Simulation summary

Calculations on an aluminum–molybdenum defect pair (AlIn–MoIn) in bixbyite In2O3 in Ia-3, #206 (charge +1, spin 1, on the In site with 6 O at a mean 2.18 Å and the In site with 6 O at a mean 2.19 Å, about C1 symmetry, nucleus: In with 6 O at 2.12 to 2.26 Å, 3.3 Å from the atom with the most spin) with HSE06 (remark: the isotropic part lacks core polarization) yield a smallest-magnitude principal value of the ¹¹⁵In hyperfine tensor of 110 MHz, a principal ¹¹⁵In hyperfine coupling constant of intermediate magnitude of 110 MHz and an A(¹¹⁵In) principal value (largest in magnitude) of 115 MHz.